According to rSCAN, AsIn₂P (R3m, no. 160) has a formation enthalpy of -0.38 eV/atom.

According to RPBE, a two-dimensional crystal of Bi₂Sb₄Se₆Te₃ has an ionization energy of 5.60 eV.